We ran rev-vdW-DF2 on a 2D form of monoclinic ordered MoSe0.5Te1.5 (#12) (2-layer) and found that its conduction band minimum below the vacuum level is 4.28 eV.
When a (100) surface slab of Ag8Ge (silver germanide) (thickness ~9 Å, Au replacing the outermost Ag atoms) is calculated with GGA-PBEsol (remark: doubtful), the electronic DOS in a window of about ±0.2 eV centered on the Fermi energy is 0.250 states/eV per atom.
We ran HSE06+D3(BJ) on a 2D form of monoclinic Mg2VBr6 (magnesium vanadium bromide) (#12) (2-layer) and found that its magnetic moment is 0.33 μB/atom.
We ran r²SCAN on orthorhombic Sr3AsSb (#59) and found that its formation energy per atom is -1.30 eV/atom.
When the (100) surface of RbNaO (P4/nmm) (8.1 Å film) is calculated with HSE, the mean distance to the closest neighbouring atom is 2.392 Å, the slab thickness between the outermost nuclei is 8.644 Å and the minimum distance between any two atoms is 2.257 Å.
We ran GGA-PBEsol on the (110) surface of monoclinic Mn2As2O7 (#12) (15.7 Å thick film) (remark: not the ground state; doubtful: the result may have an error that comes from the set-up or the analysis) and found that its maximum site-projected spin moment is 4.295 Bohr magnetons.
We ran r²SCAN on In substituting for Zn in ilmenite-type ZnSnO3 (R-3) (1 in 8) and found that its unit-cell parameter a is 5.352 Å, its c-axis lattice parameter is 14.20 Å, its mean distance between the dopant and its 6 nearest neighbours is 2.194 Å and its change in cell volume per atom is 2.380 %.
When the (110) surface of tetragonal Mo-Ni-Zn compound MoNi2Zn (#123) (11.1 Å thick film) is calculated with LDA, the electronic DOS in a window of about ±0.2 eV centered on the Fermi energy is 0.733 states/eV per atom.
When the (010) surface of monoclinic Au-Zn-Al compound Au5Zn2Al2 (#12) (4.4 Å thick film) is calculated with PET-OMat-S (machine-learned potential), the specific surface energy is 0.63 J/m2.
When a 2D form of triclinic BaRh2F12 (barium rhodium fluoride) (#2) (2-layer) is calculated with rVV10, the workfunction is 8.74 eV.
When a (001) surface slab of HfGe (hafnium germanide) (thickness ~10 Å, Ni replacing the outermost Ge atoms) is calculated with r²SCAN, the electronic DOS in a window of about ±0.2 eV centered on the Fermi energy is 0.691 states/eV per atom.
When hexagonal La3TiAlS7 (lanthanum titanium aluminum sulfide) (#173) is calculated with HSE, the electronic DOS in a window of about ±0.4 eV centered on the Fermi energy is 0.043 states/eV per atom, the spin polarization around the Fermi energy is 99.84 % and the maximum site-projected spin moment is 1.414 Bohr magnetons.